First-principles data

V2Br3Cl [C2/m]
functional: r2SCAN+U+rVV10
atomic volume: 24.9 Å3/atom

Al2Ag4Ca [I4/mmm, tetragonal]
functional: r²SCAN
remark: metallic, and in good metals electrons carry most of the heat
ratio of bulk to shear moduli (K/G): 2.87
P-wave velocity V_P: 4.35 km/s
transverse sound velocity: 2.12 km/s
Debye velocity: 2.38 km/s
T_D: 268 K
minimal lattice thermal conductivity (k_min): 0.68 W m-1 K-1

Al4V2Sc [I4/mmm, tetragonal]
functional: r²SCAN
V–V nearest-neighbor distance: 2.61 angstrom
Al–Al nearest-neighbor distance: 2.62 angstrom
nearest-neighbour bond length d(Sc–Al): 2.81 angstrom

NiPd2Pt [P4mm]
functional: r²SCAN
absolute local spin moment on Ni including SOC: 1.08 Bohr magnetons
absolute local spin moment on Pt including SOC: 0.37 Bohr magnetons
net spin moment with SOC: 1.93 μB per formula unit

Y6AsTe2Se3 [C2/m]
functional: r2SCAN+rVV10
stiffness coefficient c44: 60.1 GPa
stiffness coefficient c55: 62.6 GPa
stiffness coefficient c66: 39.0 GPa
stiffness coefficient c15: -24.3 GPa
stiffness coefficient c25: 23.3 GPa
stiffness coefficient c35: -1.1 GPa

Bi3Se2S2 [C2/m, monoclinic]
functional: r2SCAN+rVV10
mean Bader charge on bismuth atoms: 1.14 e
mean Bader charge on selenium atoms: -0.81 e
mean Bader charge on sulfur atoms: -0.89 e

PbLu2At2 [P-3m1, trigonal]
functional: r2SCAN+rVV10 shifted to the HSE06 gap
refractive index for 589 nm light polarised normal to the c axis: 1.90
refractive index at 589 nm for light polarized along c: 3.52

C11H11ClN2Sn [P-1, triclinic]
functional: r2SCAN+rVV10
mean Bader atomic volume of nitrogen: 12.9 Å^3
mean Bader atomic volume of hydrogen: 6.6 Å^3
mean Bader atomic volume of tin: 28.3 Å^3
mean Bader atomic volume of carbon: 9.9 Å^3
mean Bader atomic volume of chlorine: 36.0 Å^3

NaClF6 [C2/m, monoclinic]
functional: r2SCAN+rVV10
nearest-neighbour bond length d(Cl–F): 1.78 angstrom
nearest-neighbour bond length d(Na–F): 2.30 angstrom

BaCu5AuP2 [P4/mmm]
functional: r²SCAN
heat of formation: -0.41 eV atom⁻¹

In2Y5Ge2 [Cmce, orthorhombic]
functional: r²SCAN
heat of formation: -0.75 eV atom⁻¹

C10H14Br2ClN [P-1]
functional: r2SCAN+rVV10
atomic volume: 10.5 Å3/atom

CaKAt3 [Cmcm, orthorhombic]
functional: r2SCAN+rVV10
absolute value of the nuclear quadrupole coupling constant of calcium: 0.281 MHz
position of the highest-frequency peak in the calcium NQR spectrum: 0.059 MHz

RuCsIO6 [P312, trigonal]
functional: r²SCAN
saturation magnetization: 0.15 T

Pd3MgB [P4/mbm, tetragonal]
functional: r²SCAN
heat of formation: -0.46 eV atom⁻¹

Ca4Mg3Cu [P4/mmm]
functional: r²SCAN
nearest-neighbour bond length d(Ca–Cu): 3.12 angstrom
nearest-neighbour bond length d(Ca–Mg): 3.43 angstrom

B-type AlP3O9 [P21/c]
functional: r²SCAN
ratio of bulk to shear moduli (K/G): 1.30
P-wave velocity V_P: 7.28 km/s
transverse sound velocity: 4.49 km/s
Debye velocity: 4.95 km/s
T_D: 610 K
minimal lattice thermal conductivity (k_min): 1.5 W m-1 K-1

Cu2TaHfSi4 [P4mm, tetragonal]
functional: r²SCAN
electron occupation of the 3p subshell per silicon atom: 2.9
E_F-referenced center of mass of the occupied Si 3p partial DOS: -4.00 eV

C10H10Br8N2Sn [P-1]
functional: r2SCAN + SOC
magnitude of the valence-band spin splitting: 0.00 meV
valence-band linear Rashba/Dresselhaus spin-splitting coefficient: 0.00 eV Å
CB spin splitting: 0.00 meV
spin-splitting parameter α of the conduction band: 0.00 eV Å

AmRbPS4 [P21/m, monoclinic]
functional: r2SCAN+rVV10
ΔE_hull: 29 meV per atom
cohesive energy (E_coh): 4.04 eV atom⁻¹
ρ_calc: 4.55 g/cm^3
energy of formation including the spin-orbit interaction: -1.262 eV atom⁻¹

C3H3F3NNaO3S [Pnma, orthorhombic]
functional: r2SCAN+rVV10
ΔE_hull: 282 meV per atom
cohesive energy (E_coh): 4.42 eV atom⁻¹
ρ_calc: 1.98 g/cm^3

AuCa2SrN [P4/mmm, tetragonal]
functional: r²SCAN
Sr 4d PDOS at E_F (states/eV/Sr atom): 0.51
Ca 3d PDOS at E_F (states/eV/Ca atom): 0.34
Au 5d PDOS at E_F (states/eV/Au atom): 0.025
N 2p PDOS at E_F (states/eV/N atom): 0.15

Rb3LaCl6 [R-3]
functional: r2SCAN+rVV10
heat of formation: -2.49 eV atom⁻¹

Al3LaBr12 [P3121, trigonal]
functional: HSE06
theoretical VBM–CBM gap: 4.86 eV